{"compound": "RhTeBr", "space_group": "No. 156", "system": "Rh-site Mn, 1 in every 9 substituted", "method": "r2SCAN+rVV10", "total spin magnetic moment of the cell [μ_B]": 4, "maximum local spin moment [μ_B]": 4.180}
{"compound": "PtRb₂Te₂", "space_group": "No. 12", "system": "Pt-site Bi, 1 in every 7 substituted", "method": "r2SCAN+rVV10", "total spin magnetic moment of the cell [μ_B]": 1, "maximum local spin moment [μ_B]": 0.321}
{"compound": "Zn₃Cd₂MgS₆", "space_group": "No. 156", "system": "S-site Cl (site 3 of 6), 1 in every 24 substituted", "method": "PBEsol", "remark": "doubtful: the moment doesn't fit the electron count, so bands are partly filled on this k-mesh", "total spin magnetic moment of the cell [μ_B]": 0.543, "maximum local spin moment [μ_B]": 0.016}
{"compound": "Ca2MnI6", "system": "neutral Mn vacancy in a sheet, 36-atom cell", "method": "PBEsol+U", "remark": "doubtful: the moment doesn't fit the electron count, so bands are partly filled on this k-mesh", "total spin magnetic moment of the cell [μ_B]": 15.73, "maximum local spin moment [μ_B]": 4.535}
{"compound": "B3 AlAs", "system": "Al-site Sn, 6.25% Sn-doped", "method": "r2SCAN", "remark": "doubtful: the moment doesn't fit the electron count, so bands are partly filled on this k-mesh", "total spin magnetic moment of the cell [μ_B]": 0.703, "maximum local spin moment [μ_B]": 0.104}
{"compound": "Cu₂CaGeS₄", "space_group": "No. 121", "system": "S-site P, 1 in every 16 substituted", "method": "PBEsol", "total spin magnetic moment of the cell [μ_B]": 0.977, "maximum local spin moment [μ_B]": 0.129}
{"compound": "BaOsO3", "space_group": "Pm-3m", "system": "neutral Ba vacancy, 35-atom cell", "method": "PBEsol", "remark": "doubtful", "total spin magnetic moment of the cell [μ_B]": 3.092}
{"compound": "MgSnGe2O6", "space_group": "R3", "system": "Bi substituting for Ge (site 2 of 2), 1 in 8", "method": "HSE06", "remark": "doubtful", "total spin magnetic moment of the cell [μ_B]": 1}
{"compound": "gamma-Ta₂Ba₄O₉", "space_group": "No. 176", "system": "Ba-site Hf (site 2 of 3), 1 in every 8 substituted", "method": "MS0", "remark": "doubtful", "total spin magnetic moment of the cell [μ_B]": 0.500, "maximum local spin moment [μ_B]": 0.112}
{"compound": "Ga₂HgSe₃Te", "space_group": "No. 1", "system": "neutral Ga monovacancy (site 2 of 2), calculated in a cell of 35 atoms", "method": "PBEsol", "total spin magnetic moment of the cell [μ_B]": 1, "maximum local spin moment [μ_B]": 0.268}
{"compound": "pyrochlore NbKO₃", "system": "Nb-site Hf, 1 in every 8 substituted", "method": "r2SCAN", "total spin magnetic moment of the cell [μ_B]": 1, "maximum local spin moment [μ_B]": 0.068}
{"compound": "In₂ZnS₂Se₂", "space_group": "No. 1", "system": "Zn-site Ni, 1 in every 5 substituted", "method": "r2SCAN", "total spin magnetic moment of the cell [μ_B]": 2, "maximum local spin moment [μ_B]": 1.423}
{"compound": "ZrFe3Ge2", "space_group": "P63/mmc", "system": "neutral Fe vacancy (14-fold site), 36-atom cell", "method": "r2SCAN", "remark": "doubtful", "total spin magnetic moment of the cell [μ_B]": 38.84}
{"compound": "Al₅GaN₅P", "space_group": "No. 8", "system": "neutral Al monovacancy (site 2 of 5), calculated in a cell of 36 atoms", "method": "PBEsol", "total spin magnetic moment of the cell [μ_B]": 0.999, "maximum local spin moment [μ_B]": 0.193}
{"compound": "SnSb2Te4", "space_group": "R-3m", "system": "Ti substituting for Sb, 1 in 8", "method": "optB88-vdW", "total spin magnetic moment of the cell [μ_B]": 0.999, "maximum local spin moment [μ_B]": 0.874}
{"compound": "HgLiFrS₂", "space_group": "No. 119", "system": "Hg-site In, 11.1% In-doped", "method": "r2SCAN", "remark": "doubtful", "total spin magnetic moment of the cell [μ_B]": 0.496, "maximum local spin moment [μ_B]": 0.027}